According to DFT-HSE06, the Cl interstitial in AlAs has a distance from the Cl atom to its nearest neighbour, Al (charge +1) of 2.17 Å.
According to DD-RSH-CAM, Cl replacing N in AlN (remark: this charge state isn't settled) has a distance from the Cl atom to its nearest neighbour, Al (charge +2) of 2.28 Å, a displacement of the Cl atom from the lattice site (charge +2) of 0.07 Å, a distance from the Cl atom to its nearest neighbour, Al (charge 0) of 2.14 Å, a displacement of the Cl atom from the lattice site (charge 0) of 0.71 Å, a distance from the Cl atom to its nearest neighbour, Al (charge -1) of 2.12 Å and a displacement of the Cl atom from the lattice site (charge -1) of 0.75 Å.
According to DFT-r2SCAN, interstitial Cl in zinc-blende AlP in F-43m has a distance from the Cl atom to its nearest neighbour, Al (charge +1) of 2.17 Å.
According to DFT-r2SCAN, Cl replacing N in ordered In0.125Al0.875N in Cm (chemically ordered alloy, 2a site, 4 Al neighbors, mean bond length 1.94 Å) (remark: this charge state isn't settled) has a distance from the Cl atom to its nearest neighbour, Al (charge +1) of 2.34 Å and a displacement of the Cl atom from the lattice site (charge +1) of 0.08 Å.